| crystal | space group | system | theory | result |
|---|---|---|---|---|
| monoclinic BrClI6Mg4 | Cm | - | SCAN+rVV10 | formation energy -1.56 eV per atom |
| orthorhombic Cu2PtRu3Sc3Zr3 | Imm2 | - | PET-OMat-S (machine-learned potential) | shear modulus (Hill average) 46.23 GPa; Young's modulus (Hill average) 124.7 GPa; highest zone-centre vibration of the computed cell 261.3 cm⁻¹; energy of mixing from ScZrRuPt and ScZrRuCu in the F-43m structure -4.606 meV/atom; Poisson's ratio (Hill average) 0.349; longitudinal speed of sound in a polycrystal 4.914 km/s |
| Ag2ZnSnS4 | I-42m | -0.5% biaxial strain in the (110) plane | GLLB-SC | theoretical band gap 1.28 eV |
| triclinic HInSe | P-1 | - | rVV10 | lowest optical phonon at the zone centre (negative if imaginary) 36.80 cm⁻¹ |